DFT results

| crystal | space group | case | theory | remark | result |
|---|---|---|---|---|---|
| La-substituted polar orthorhombic Hf0.5Zr0.5O2 with La on 6.25% of cation sites and 1.56% of the O sites vacant to compensate it | - | on a (111) polar-phase template at +3% epitaxial strain, in its own energetically favored orientation, one Hf15Zr15La2O63 quasirandom configuration | HSE06 on r2SCAN+rVV10 geometries | not checked against measurements | energy relative to the polar o-phase (Pca2_1) film 0.0 meV per formula unit |
| wurtzite-structure GaN with 33.3% of its cation sites occupied by Gd | - | (0001) thin film under +3% biaxial strain, one quasirandom Ga32Gd16N48 supercell, monodomain state | r2SCAN+rVV10 | not checked against measurements | piezoelectric stress constant e33 2.01 C/m²; piezoelectric stress constant e31 -0.46 C/m²; piezoelectric stress constant e15 -0.18 C/m²; e31,f piezoelectric coefficient of a substrate-clamped film -1.44 C/m² |
| aqueous cleavage of the Si-Cl bond of Si(SiH3)3-Cl (a cluster model of silicon after a halogen's etch) by water (helped by NH4⁺) | - | with 3 extra water molecules treated explicitly, 1 mol L⁻¹ etchant, direct pathway involving no adduct | ωB97M-V/SMD//B3LYP-D4 | this method missed its lab check | reactant-complex free energy at 25 °C, referenced to the free reactants 27.3 kJ mol⁻¹; ΔG(separated reactants → TS, 25 °C) for concerted Si–O formation, Si–Cl cleavage and H transfer 46.1 kJ mol⁻¹; ΔG of the product complex vs. separated reactants (25 °C) 19.6 kJ mol⁻¹ |
| polar orthorhombic (Pca2_1) Hf0.5Zr0.5O2, La on 3.12% of cation sites, Y on 3.12% of cation sites, compensating O vacancies on 1.56% of O sites | - | zero stress, single Hf15Zr15LaYO63 SQS, single domain, axis 1 ∥ long axis, axis 3 ∥ P (fluorite reference) | r2SCAN+rVV10 | not checked against measurements | 33 component of the piezoelectric strain tensor d -2.8 pm/V; 31 component of the piezoelectric strain tensor d -1.7 pm/V; 32 component of the piezoelectric strain tensor d -3.2 pm/V; 15 component of the piezoelectric strain tensor d -2.5 pm/V; 24 component of the piezoelectric strain tensor d 7.1 pm/V; effective thin-film piezoelectric constant d33,f, clamped in plane, along c -4.35 pm/V |
| monoclinic ZrO2 | - | nitrogen–vacancy complex (N(O)–v(O)), charge +1, on the O site with 3 Zr at 2.05 to 2.16 Å and the O site with 4 Zr at 2.15 to 2.27 Å, atom: O with 4 Zr at 2.04 to 2.32 Å, 4.1 Å from the defect | HSE06 ΔSCF on r2SCAN geometries | such values missed their lab check | ΔEB(O 1s) relative to the same site in the perfect lattice 0.52 eV; O 1s binding energy minus its site-averaged value in the defect-free lattice 0.77 eV |
| Fe(CO) + Cl channel of gas-phase FeCl(CO) dissociation | - | - | r2SCAN-D4//ωB97X-D3(BJ) | not checked against measurements; a ground state's spin is unsure | bond dissociation energy at 0 K 4.86 eV |
| gaseous HfH2 | - | - | PBE0-D3(BJ) | - | molecular dipole 1.27 D; E(HOMO) -5.22 eV; calculated HOMO–LUMO gap 3.39 eV; E_ZPVE 23.9 kJ mol⁻¹; S°(298 K) 235 J/(mol K); wavenumber of the strongest IR-active mode in the harmonic approximation 1677 cm-1 |
| amorphous In-Ga-Zn oxide (In:Ga:Zn = 2:1:3) | - | 12 O atoms (those within 4 Å of the defect) at an O vacancy (charge 0; the missing O was bonded to 2 In and 2 Zn; nearest metals Zn at 1.6 Å, In at 1.7 Å, In at 2.4 Å, Zn at 2.4 Å and Zn at 3.7 Å) | r²SCAN | not checked against measurements; a learned potential made the glass | mean initial-state O 1s core-level shift (CLS) in binding energy vs. the same atoms without the defect -0.13 eV |
| hexagonal Ru | P63/mmc, #194 | ledge along [-12-10] characteristic of vicinal planes tilted towards (0001) from the (10-11) face, monolayer-high step on the unreconstructed (30-34) vicinal surface, 15.6 Å wide terraces with closely spaced top two planes, edge termination second lowest in PBEsol energy, with 7-fold coordinated Ru as its least coordinated atom | PBEsol | such dipoles came out smaller than the few measured ones | step-induced dipole moment μ per edge repeat (μ > 0 lowers the work function) 0.191 D |
| cubic W | Im-3m, #229 | Al_W at the 1/2⟨111⟩ edge dislocation, slip vector 1/2⟨111⟩ on (110), line sense along ⟨112⟩, one defect per 7.7 Å of dislocation length | r2SCAN on PBEsol geometries | this method missed its lab check | defect–dislocation binding energy, positive for attraction 0.83 eV |
| transition state in the aqueous cleavage of the Zn-O bond of Zn(OH)(H2O)2-OZn(OH)(H2O)2 (a cluster model of an oxide of In, Ga, Zn or Sn, such as IGZO or ITO) by water | - | 3 further explicit waters, in pure water, hydrolysis; at this point: Zn-O breaks | B3LYP-D4/C-PCM | - | Zn–O(leaving group) distance 2.733 Å; magnitude of the imaginary frequency ν‡ 120 cm-1 |
| Mo(111) surface with adsorbed single Mo atoms | - | 1.2 nm² surface supercell | optB88-vdW//rev-vdW-DF2 | not checked against measurements; lies above a mixture of thinner and denser layers in rev-vdW-DF2 | E_form per adsorbate (mean, 3.3 nm⁻², μ_Mo = bulk Mo) 0.13 eV; E_form per adsorbate (mean, 7.5 nm⁻², μ_Mo = bulk Mo) 0.05 eV; E_form per adsorbate (mean, 9.2 nm⁻², μ_Mo = bulk Mo) 0.13 eV; E_form per adsorbate (mean, 11.6 nm⁻², μ_Mo = bulk Mo) 0.03 eV; E_form per adsorbate (mean, 13.3 nm⁻², μ_Mo = bulk Mo) 0.05 eV |
| MoOCl4* + SiH3* → MoOCl3* + SiH3Cl* step on the (110) surface of Mo3Si with Si termination | - | - | r2SCAN+rVV10//rev-vdW-DF2 | the same calculation in rev-vdW-DF2 missed its lab check; further bonds break past the saddle | barrier height from the separately adsorbed reactants 0.83 eV |
| gas-phase dissociative electron attachment e⁻ + CH3CF=CH2 → CH2=CF + CH3⁻ | - | parent molecule: 2-fluoropropene | PBE0-D3(BJ)//ωB97X-D3(BJ) | not checked against measurements | 0 K thermochemical limit for the reaction 4.52 eV |
| gas-phase dissociative electron attachment e⁻ + PhEt → Ph + C2H5⁻ | - | parent molecule: ethylbenzene | B2GP-PLYP-D3(BJ)//ωB97X-D3(BJ) | not checked against measurements | 0 K thermochemical limit for the reaction 4.64 eV |
| TiSi | Pnma | randomly placed Ti vacancies, 12.0 per 100 lattice sites, or 24% of the Ti sites, atoms at rest, averaged over directions | PBEsol + Kubo-Greenwood | not checked against measurements; may be somewhat high, as the method gives the perfect crystal a resistivity too; the host has few or slow carriers, so it may be off severalfold | residual resistivity ρ0 201 μΩ·cm; ratio of residual resistivity ρ0 to defect content 17 μΩ cm per % of sites |